Calculated properties

α-cristobalite SiO2(101) at a single-silanol coverage of 4.9 groups/nm², etch step (*NH)(*O)2SiF + HF(g) + NH3(g) → (*NH)(*O)SiF2 + *OH + NH3(g) (HF breaking the Si-O back bond, with NH3 as the proton's relay; NH in place of one of the site's O neighbours), simulation cell of 1.63 nm² by transition-state theory on HSE06-D3(BJ)//r2SCAN+rVV10 with a CCSD(T) cluster correction (remark: r2SCAN+rVV10 missed its lab check on barriers; a barrierless path may exist; a proton is already shared or passed in the adsorbed state; the products lie above the transition state; the saddle may be that of another motion) => log10(k/s⁻¹) for barrier crossing from the adsorbed state at 25 °C -5.4, log10(k/s⁻¹) for barrier crossing from the adsorbed state at 250 °C 2.8, log10(k/s⁻¹) for barrier crossing from the adsorbed state at 600 °C 7.2
β-Si3N4(0001) with respective NH2 and NH surface densities of 6.0 and 6.0 nm⁻², reaction N-H* + SiHMe(OEt)2 → N-SiHMe(OEt)* + EtOH (first ligand exchange), in-plane supercell area of 1.50 nm² by transition-state theory on HSE06-D3(BJ)//r2SCAN+rVV10 (remark: r2SCAN+rVV10 missed its lab check on barriers; a higher saddle may lie on the way) => log10(k/s⁻¹) from the adsorbed state at 100 °C -4.9, log10(k/s⁻¹) from the adsorbed state at 200 °C -1.4, log10(k/s⁻¹) from the adsorbed state at 300 °C 0.9, log10(k/s⁻¹) from the adsorbed state at 400 °C 2.5